When Ca7Mg2SN5 (space group P1) (two widely spaced dopants) is calculated with HSE06 (remark: doubtful: the cells may differ in a second way, such as a distortion that only some of them made, so their differences needn't come from the stated change), the interaction energy of the pair (negative for attraction) is 0.115 eV.
When the (110) surface of Ta5Mo4 (space group I4/mmm) (13.6 Å film) is calculated with HSE06, the density of states within about 0.2 eV of the Fermi level is 0.602 states/eV per atom.
We ran r²SCAN on ordered Sn0.25Si0.75 (space group Imm2) and found that its volume is 23 Å³/atom.
When Sr4Ir3PtSi4 (space group I-42m) is calculated with PBEsol, the density of states within about 0.4 eV of the Fermi level is 0.443 states/eV per atom and the energy of mixing from SrIrSi and SrPtSi in the P4/nmm structure is -8.584 meV/atom.
When LaH2I (space group P-3m1) is calculated with r2SCAN+D3(BJ), the hole mass (harmonic mean over directions) is 1.478 m_e.
We ran r²SCAN on a neutral Zr-on-As antisite in Zr4C2SbAs (space group P-6m2) (32-atom cell) and found that its density of states within about 0.4 eV of the Fermi level is 0.434 states/eV per atom.
When a (010) slab of Zr2TiN2 (space group C2/m) (4.6 Å slab) is calculated with r2SCAN+SOC, the density of states within about 0.2 eV of the Fermi level is 0.462 states/eV per atom.
We ran PET-OMAD-S (machine-learned potential) on a (101) slab of Nb4GaGe (space group P4/mcc) (4.0 Å slab) and found that its surface energy is 2.1 J/m2.
We ran LDA on MgAg6Al (space group P4/mmm) and found that its density of states within about 0.4 eV of the Fermi level is 0.284 states/eV per atom.
When a V(C)[0] center (site 2 of 2) in Zr4C3O (space group Cmmm) (32-atom supercell, elemental reference states) is calculated with LDA (remark: doubtful: it includes the strain energy of another functional's geometry), the formation energy is 1.3 eV.
We ran r2SCAN+rVV10 on a (010) slab of MgMnBi2S4Cl2 (space group C2/m) (5.7 Å slab) (remark: not the ground state) and found that its ionization potential is 5.2 eV.
When Y4PdGa12 (space group Im-3m) is calculated with PBEsol, the density of states within about 0.4 eV of the Fermi level is 0.262 states/eV per atom.
We ran PBEsol on the (001) surface of Nb4CrN5 (space group I4/m) (4.3 Å film) and found that its work function is 3.4 eV.
When BaCaZn (space group C2/m) is calculated with r²SCAN, the calculated band gap is 0.0 eV.
When a V(Pd)[0] center in Ba8Pd3Cu (space group R-3m) (24-atom supercell, elemental reference states) is calculated with r2SCAN+D3(BJ)-ATM+SOC (remark: doubtful: it includes the strain energy of another functional's geometry), the formation energy is 1.2 eV.
When a (11-20) slab of WMoCrC3 (space group P3m1) (4.3 Å slab) is calculated with HSEsol, the density of states within about 0.2 eV of the Fermi level is 0.382 states/eV per atom.
When the (001) surface of HfNi4P2 (space group P42/mnm) (5.3 Å film) is calculated with PBEsol, the work function is 4.6 eV.
We ran SCAN+rVV10 on an ultrathin sheet of ZnAs2F12 (space group P-1) (2 ML) and found that its electron affinity is 6.1 eV.
When a (110) slab of ordered W1.5Mo0.5Cr (space group P4/mmm) (6.5 Å slab) is calculated with HSE06, the density of states within about 0.2 eV of the Fermi level is 0.611 states/eV per atom.
We ran r2SCAN+rVV10 on a (10-10) slab of Ag2V3S6Se (space group P-62m) (4.7 Å slab) and found that its work function is 5.2 eV.
When Ti9In2GaN3 (space group P-3m1) is calculated with SevenNet-0 (machine-learned potential), the transverse speed of sound in a polycrystal is 3.177 km/s and the elastic Debye temperature is 434.4 K.
We ran evGW0@r2SCAN on Cd6STe5 (space group C222) and found that its calculated widest gap near the Fermi level is 1.331 eV and its calculated gap between filled and empty levels is 1.331 eV.
We ran BLYP+D3 on a (100) slab of ordered AlP0.8Sb0.2 (space group I-4) (8.8 Å slab) and found that its electron affinity is 3.9 eV.
We ran PBEsol on WPt6Ni (space group P4/mmm) and found that its density of states within about 0.4 eV of the Fermi level is 1.083 states/eV per atom, its spin polarisation near the Fermi level is -14.21 % and its largest spin moment on one atom is 0.406 μB.